First-principles data

product adduct in the gas-phase ligand-exchange reaction of TiHBr3 with AlH3 to give TiH2Br2 and AlH2Br, spin singlet by ωB97X-D3(BJ) -> d(Ti–Br) for the bond broken by the reaction 4.05 angstrom, Mayer bond order of the Ti–Br bond broken in the reaction 0.03, d(Al–H) for the bond broken by the reaction 1.74 angstrom, Mayer bond order of the Al–H bond broken in the reaction 0.44, distance between the Ti and H atoms that become bonded in the reaction 1.79 angstrom, Mayer bond order of the Ti–H bond formed in the reaction 0.50